First-principles data

GaCuCoAs (010) in Pmn21, no. 31, 11.5 Å thick film | r2SCAN | surface formation energy: 1.73 J/m²
ZnCuF4 in I4/mcm | PBE (remark: doubtful) | hole conductivity effective mass (directional harmonic mean): 5.874 mₑ
SnZrS4 in P2/m, no. 10, 2D sheet, 1L | r2SCAN+D3(BJ) | CBM depth below vacuum: 6.26 eV
ordered Ga0.5Al0.5N (11-20) in P3m1, no. 156, 4.7 Å thick film | revPBE | CBM depth below vacuum: 3.53 eV